DFT results

| Formula | Symmetry | Case | Theory | Result |
|---|---|---|---|---|
| orthorhombic ZnZr₃N | Cmcm, #63 | - | r²SCAN | resistivity at 300 K of a square wire 8 nm wide in r2SCAN, with any correction for spin-orbit coupling 35.7 μΩ cm; Drude lifetime of the electrons at 300 K in r2SCAN, with any correction for spin-orbit coupling 7.9 fs; phonon-limited resistivity at 77 K by Ziman's formula in r2SCAN, with any correction for spin-orbit coupling 8.34 μΩ cm; plasma energy in r2SCAN, with any correction for spin-orbit coupling 3.29 eV; rise of the phonon-limited resistivity with temperature at 300 K in r2SCAN, with any correction for spin-orbit coupling 0.374 % per K; ratio of the highest to the lowest resistivity by direction in r2SCAN, with any correction for spin-orbit coupling 5.75 |
| CrB-type ScSi | Cmcm, #63 | - | r²SCAN | resistivity at 300 K of a square wire 8 nm wide in r2SCAN, with any correction for spin-orbit coupling 13.5 μΩ cm; Drude lifetime of the electrons at 300 K in r2SCAN, with any correction for spin-orbit coupling 17.2 fs; phonon-limited resistivity at 77 K by Ziman's formula in r2SCAN, with any correction for spin-orbit coupling 1.43 μΩ cm; plasma energy in r2SCAN, with any correction for spin-orbit coupling 4.01 eV; rise of the phonon-limited resistivity with temperature at 300 K in r2SCAN, with any correction for spin-orbit coupling 0.411 % per K; ratio of the highest to the lowest resistivity by direction in r2SCAN, with any correction for spin-orbit coupling 5.42 |
| tetragonal Ti₄ScN₅ | I4/m, #87 | - | r²SCAN | resistivity at 300 K of a square wire 8 nm wide in r2SCAN, with any correction for spin-orbit coupling 26.6 μΩ cm; Drude lifetime of the electrons at 300 K 5.67 fs; phonon-limited resistivity at 77 K by Ziman's formula in r2SCAN, with any correction for spin-orbit coupling 1.60 μΩ cm; plasma energy in r2SCAN 6.30 eV; rise of the phonon-limited resistivity with temperature at 300 K in r2SCAN, with any correction for spin-orbit coupling 0.444 % per K; ratio of the highest to the lowest resistivity by direction in r2SCAN, with any correction for spin-orbit coupling 1.02 |
| AlB2-type ZrB₂ | - | - | r²SCAN | resistivity at 300 K of a square wire 8 nm wide in r2SCAN, with any correction for spin-orbit coupling 29.1 μΩ cm; Drude lifetime of the electrons at 300 K in r2SCAN, with any correction for spin-orbit coupling 46.1 fs; phonon-limited resistivity at 77 K by Ziman's formula in r2SCAN, with any correction for spin-orbit coupling 0.25 μΩ cm; plasma energy in r2SCAN, with any correction for spin-orbit coupling 4.54 eV; rise of the phonon-limited resistivity with temperature at 300 K in r2SCAN, with any correction for spin-orbit coupling 0.518 % per K; ratio of the highest to the lowest resistivity by direction in r2SCAN, with any correction for spin-orbit coupling 1.23 |
| ZnTi₂N MAX phase | - | spin-orbit: if heavy | r²SCAN | resistivity at 300 K of a square wire 8 nm wide in r2SCAN, with any correction for spin-orbit coupling 41.1 μΩ cm |
| tetragonal RuLaSi | P4/nmm, #129 | - | r²SCAN | resistivity at 300 K of a square wire 8 nm wide in r2SCAN, with any correction for spin-orbit coupling 54.4 μΩ cm; Drude lifetime of the electrons at 300 K in r2SCAN, with any correction for spin-orbit coupling 7.4 fs; phonon-limited resistivity at 77 K by Ziman's formula in r2SCAN, with any correction for spin-orbit coupling 9.76 μΩ cm; plasma energy in r2SCAN, with any correction for spin-orbit coupling 3.53 eV; rise of the phonon-limited resistivity with temperature at 300 K 0.358 % per K; ratio of the highest to the lowest resistivity by direction in r2SCAN, with any correction for spin-orbit coupling 1.34 |
| orthorhombic Ga₂Sc₅O₂ | Imma, #74 | - | r²SCAN | resistivity at 300 K of a square wire 8 nm wide in r2SCAN, with any correction for spin-orbit coupling 90.4 μΩ cm; Drude lifetime of the electrons at 300 K in r2SCAN, with any correction for spin-orbit coupling 11.1 fs; phonon-limited resistivity at 77 K by Ziman's formula in r2SCAN, with any correction for spin-orbit coupling 20.92 μΩ cm; plasma energy in r2SCAN, with any correction for spin-orbit coupling 1.87 eV; rise of the phonon-limited resistivity with temperature at 300 K 0.370 % per K; ratio of the highest to the lowest resistivity by direction in r2SCAN, with any correction for spin-orbit coupling 3.48 |
| InNb₂C MAX phase | - | - | r²SCAN | resistivity at 300 K of a square wire 8 nm wide in r2SCAN, with any correction for spin-orbit coupling 32.8 μΩ cm; Drude lifetime of the electrons at 300 K in r2SCAN, with any correction for spin-orbit coupling 11.3 fs; phonon-limited resistivity at 77 K by Ziman's formula in r2SCAN, with any correction for spin-orbit coupling 2.84 μΩ cm; plasma energy in r2SCAN, with any correction for spin-orbit coupling 4.24 eV; rise of the phonon-limited resistivity with temperature at 300 K in r2SCAN, with any correction for spin-orbit coupling 0.402 % per K; ratio of the highest to the lowest resistivity by direction in r2SCAN, with any correction for spin-orbit coupling 2.06 |
| Er2Pd3In | P-3m1 | - | r²SCAN | resistivity at 300 K of a square wire 8 nm wide in r2SCAN, with any correction for spin-orbit coupling 43.8 μΩ cm; Drude lifetime of the electrons at 300 K in r2SCAN, with any correction for spin-orbit coupling 7.7 fs; phonon-limited resistivity at 77 K by Ziman's formula in r2SCAN, with any correction for spin-orbit coupling 7.30 μΩ cm; plasma energy in r2SCAN, with any correction for spin-orbit coupling 4.44 eV; rise of the phonon-limited resistivity with temperature at 300 K in r2SCAN, with any correction for spin-orbit coupling 0.340 % per K; ratio of the highest to the lowest resistivity by direction 1.29 |
| tetragonal Ag₄Na₈K | I4/mmm, #139 | - | r²SCAN | resistivity at 300 K of a square wire 8 nm wide in r2SCAN, with any correction for spin-orbit coupling 12.4 μΩ cm; Drude lifetime of the electrons at 300 K in r2SCAN, with any correction for spin-orbit coupling 22.7 fs; phonon-limited resistivity at 77 K by Ziman's formula 1.94 μΩ cm; plasma energy in r2SCAN, with any correction for spin-orbit coupling 4.94 eV; rise of the phonon-limited resistivity with temperature at 300 K in r2SCAN, with any correction for spin-orbit coupling 0.342 % per K; ratio of the highest to the lowest resistivity by direction in r2SCAN, with any correction for spin-orbit coupling 3.43 |
| Y5AlS4 | I4/m | - | r²SCAN | resistivity at 300 K of a square wire 8 nm wide in r2SCAN, with any correction for spin-orbit coupling 38.8 μΩ cm; Drude lifetime of the electrons at 300 K in r2SCAN, with any correction for spin-orbit coupling 12.9 fs; phonon-limited resistivity at 77 K by Ziman's formula in r2SCAN, with any correction for spin-orbit coupling 3.76 μΩ cm; plasma energy in r2SCAN, with any correction for spin-orbit coupling 3.72 eV; rise of the phonon-limited resistivity with temperature at 300 K in r2SCAN, with any correction for spin-orbit coupling 0.374 % per K; ratio of the highest to the lowest resistivity by direction in r2SCAN, with any correction for spin-orbit coupling 1.38 |
| trigonal BaSi₂ | P3̄m1, #164 | - | r²SCAN | resistivity at 300 K of a square wire 8 nm wide in r2SCAN, with any correction for spin-orbit coupling 57.1 μΩ cm; Drude lifetime of the electrons at 300 K in r2SCAN, with any correction for spin-orbit coupling 12.8 fs; phonon-limited resistivity at 77 K by Ziman's formula in r2SCAN, with any correction for spin-orbit coupling 3.97 μΩ cm; plasma energy in r2SCAN, with any correction for spin-orbit coupling 3.45 eV; rise of the phonon-limited resistivity with temperature at 300 K in r2SCAN, with any correction for spin-orbit coupling 0.387 % per K; ratio of the highest to the lowest resistivity by direction in r2SCAN, with any correction for spin-orbit coupling 1.75 |